r²SCAN gives MgHgZn2Te4 in P-4m2 (under uniaxial strain of -0.75% in the [100] direction) a hole effective mass (harmonic mean over directions) of 0.241 m_0, a ΔE vs. the undeformed cell of 0.289 meV atom⁻¹ and a tension-positive uniaxial stress of -0.391 GPa.